Computed values

[PBEsol on HSE06 geometries] amorphous SiO2 on amorphous InGaZnO4 (model 2), O vacancy with added H and F (charge +2; 0.9 Å into the amorphous InGaZnO4 from the interface; nearest its centre are F at 1.1 Å, Si at 1.7 Å and O at 1.9 Å) in a stack (remark: atoms' shifts narrowly missed their lab check; one small model of the interface): defect-induced O 1s BE shift without final-state effects (one atom 3.1 Å from the defect center, 2nd highest signed value of the 3 site types there) = 0.59 eV, defect-induced initial-state O 1s binding-energy shift for one atom 3.1 Å from the defect center (highest value among 3 site types at that distance) = 0.68 eV, O 1s ΔBE due to the defect (initial state, single atom, r = 3.2 Å from the defect centre) = 1.00 eV, initial-state O 1s core-level shift (CLS) in binding energy due to the defect for a single atom at 3.4 Å from its centre (lower in value of 2 inequivalent sites there) = 0.47 eV, average initial-state O 1s BE shift due to the defect for the 2 atoms in the higher-valued of 2 groups 3.4 Å from its center = 0.60 eV, In 3d ΔBE due to the defect (initial state, single atom, r = 3.4 Å from the defect centre) = 0.59 eV